Calculations on an O vacancy with added S near the interface of SiO2 on the polar faces of 4H-SiC (0.9 Å into the amorphous SiO2 from interface 1, the Si face, (0001), of 4H-SiC against SiO2) with HSE06 (remark: one site in one model; shallow levels aren't counted) yield a stable charge state across the 4H-SiC band gap of 0.00 e.